Computed values

Crystal & Symmetry & System & Method & Remark & Result \\
\hline
2H-germanium & - & -2.25% uniaxial deformation along [11$\bar{2}$0], cell otherwise fixed & DFT-PBE & - & strain energy 5.158 meV/atom; stress along the uniaxial loading direction (positive for tension) -3.107 GPa \\
TaNbVN3 & P3m1 & +1.2% biaxial strain in the (0001) plane & SevenNet-0 (machine-learned potential) & - & strain energy 6.461 meV/atom; average in-plane stress (tensile positive) 7.974 GPa \\
CoAg$_2$Cu & Pmm2 & biaxially strained by +3% in the (001) plane, cell otherwise fixed & PET-OMat-S (machine-learned potential) & - & strain energy 18.85 meV/atom; average in-plane stress (tensile positive) 6.288 GPa \\
Ni$_6$InAs & P4/mmm & under biaxial strain of +1.2% in the (100) plane & DFT-PBEsol & - & strain energy 2.027 meV/atom; average in-plane stress (tensile positive) 2.465 GPa \\
8H-zinc monosulfide & - & under biaxial strain of +0.5% in the (10$\bar{1}$0) plane & PET-MAD-S 1.6 (machine-learned potential) & - & strain energy 0.455 meV/atom; average in-plane stress (tensile positive) 0.704 GPa \\
elemental bismuth-IV & - & under biaxial strain of +0.75% in the (100) plane & DFT-PBEsol & doubtful & strain energy 0.797 meV/atom \\
Cd$_2$ZnTe$_3$ & Imm2 & +0.75% uniaxial strain parallel to [001] & DFT-r2SCAN & - & strain energy 0.173 meV/atom; stress along the uniaxial loading direction (positive for tension) 0.227 GPa \\
Al$_2$In$_2$BiAs$_2$Sb & Pmm2 & -3% uniaxial deformation along [010], cell otherwise fixed & DFT-r2SCAN & - & strain energy 8.631 meV/atom; stress along the uniaxial loading direction (positive for tension) -3.156 GPa \\
titanium(III) nitride & - & under biaxial strain of +3% in the (110) plane & MACE-MPA-0 (machine-learned potential) & - & strain energy 25.34 meV/atom; average in-plane stress (tensile positive) 13.67 GPa \\
In$_4$Al$_2$B$_2$Sb$_3$As$_5$ & Amm2 & sheared by +3.38% between the [100] and [010] axes & DFT-r2SCAN & - & strain energy 2.129 meV/atom; τ 0.802 GPa \\
SnSi$_6$Ge$_7$ & R3 & under biaxial strain of +0.8% in the (0001) plane & GFN1-xTB (tight binding) & - & strain energy 1.399 meV/atom; average in-plane stress (tensile positive) 1.173 GPa \\
Ni9Ga3C & P4/mmm & +0.75% biaxial strain in the (001) plane & DFT-PBE & - & strain energy 0.664 meV/atom; average in-plane stress (tensile positive) 1.416 GPa \\
β-disodium disulfide & - & under biaxial strain of +3% in the (0001) plane & CHGNet 0.3.0 (machine-learned potential) & - & strain energy 4.093 meV/atom; average in-plane stress (tensile positive) 0.922 GPa \\
Ni2AuSn & Cmcm & -2.4% biaxial strain in the (001) plane & PET-MAD-S 1.6 (machine-learned potential) & - & strain energy 12.55 meV/atom; average in-plane stress (tensile positive) -6.204 GPa \\
Fe$_7$Pt$_8$Ni & Cmmm & biaxially strained by -3% in the (001) plane, cell otherwise fixed & EAM (force field) & - & strain energy 34.91 meV/atom; average in-plane stress (tensile positive) -15.33 GPa \\
Al$_6$P$_2$As$_3$Sb & Cm & -0.8% uniaxial strain parallel to [001] & PET-MAD-S 1.6 (machine-learned potential) & - & strain energy 0.625 meV/atom; stress along the uniaxial loading direction (positive for tension) -1.092 GPa \\
B1 scandium(III) nitride & - & under biaxial strain of -1.5% in the (001) plane & SCAN & - & strain energy 10.16 meV/atom; average in-plane stress (tensile positive) -8.873 GPa \\
Ga$_2$Te$_2$ClI & - & ultrathin sheet, both in-plane lattice constants changed by +1.5% & PET-MAD-S 1.6 (machine-learned potential) & - & strain energy 2.609 meV/atom; mean in-plane stress (σ$_{xx}$ + σ$_{yy}$)/2 (negative in compression) 0.651 N/m \\
Ge3Si & R-3m & +3% biaxial strain in the (0001) plane, other dimensions held & GFN1-xTB (tight binding) & - & strain energy 20.57 meV/atom; average in-plane stress (tensile positive) 4.219 GPa \\
vacancy-ordered double perovskite cesium hexachlorotellurate(IV) & Fm$\bar{3}$m & -2.4% uniaxial deformation along [110], cell otherwise fixed & PET-MAD-S 1.6 (machine-learned potential) & - & strain energy 1.432 meV/atom; stress along the uniaxial loading direction (positive for tension) -0.605 GPa \\
YAl$_3$O$_6$ & R3 & +2.4% uniaxial strain parallel to [0001] & DFT-r2SCAN & - & strain energy 4.827 meV/atom; stress along the uniaxial loading direction (positive for tension) 7.035 GPa \\
CoAg & P$\bar{6}$m2 & -3.6% uniaxial strain parallel to [11$\bar{2}$0] & EAM (force field) & - & strain energy 9.492 meV/atom; stress along the uniaxial loading direction (positive for tension) -6.198 GPa \\
Si$_5$CGe$_4$ & Imm2 & under biaxial strain of +0.5% in the (001) plane & DFT-PBEsol & - & strain energy 0.497 meV/atom; average in-plane stress (tensile positive) 0.839 GPa \\
Mo$_2$SSe$_2$Te & P3m1 & under biaxial strain of -1.6% in the (0001) plane & DFT (LDA) & - & strain energy 8.080 meV/atom; average in-plane stress (tensile positive) -3.956 GPa \\
GaAl2N3 & P-3m1 & +2.4% biaxial strain in the (0001) plane, other dimensions held & SevenNet-l3i5 (machine-learned potential) & - & strain energy 20.32 meV/atom; average in-plane stress (tensile positive) 14.44 GPa \\
Nb$_2$WRuO$_8$ & Cmm2 & under biaxial strain of +1% in the (001) plane & PET-OMat-S (machine-learned potential) & - & strain energy 2.291 meV/atom; average in-plane stress (tensile positive) 3.116 GPa \\
Zn2AsBr & R3m & shear strain of +2.25% between the [0001] and [1-100] directions & AM05 & - & strain energy 0.167 meV/atom; τ 0.062 GPa \\
Sc$_2$Pt$_3$Si$_2$ & Pbam & under biaxial strain of +1.5% in the (010) plane & PET-OMAD-S (machine-learned potential) & - & strain energy 7.110 meV/atom; average in-plane stress (tensile positive) 4.654 GPa \\
aluminium nitride & - & under biaxial strain of +1% in the (0001) plane & DFT-PBEsol & - & strain energy 2.805 meV/atom; average in-plane stress (tensile positive) 4.352 GPa \\
half-Heusler titanium nickel stannide & F$\bar{4}$3m & under biaxial strain of +0.75% in the (001) plane & SevenNet-0+D3(BJ) (machine-learned potential) & - & strain energy 1.074 meV/atom; average in-plane stress (tensile positive) 1.354 GPa \\
TaNbO$_5$ & Pmm2 & +1% uniaxial deformation along [001], cell otherwise fixed & SevenNet-0+D3(BJ) (machine-learned potential) & doubtful & strain energy 1.506 meV/atom; stress along the uniaxial loading direction (positive for tension) 3.715 GPa \\
kesterite copper zinc tin selenide & I$\bar{4}$ & under biaxial strain of +2% in the (001) plane & DFT-PBEsol & - & strain energy 3.255 meV/atom; average in-plane stress (tensile positive) 1.207 GPa \\